Computed values

* germanium, nitrogen–nitrogen complex (N(Ge)–N(Ge)), at the measured lattice, charge 0, D3d symmetry: DFT (r2SCAN) (remark: the cell may be too small) mean distance from N to 3 Ge neighbours (for the other of the defect's two N, 64-site cell, one k-point) 1.940 Å, mean distance from N to 3 Ge neighbours (for one of the defect's two N, 64-site cell, one k-point) 1.940 Å, net spin moment 0 μB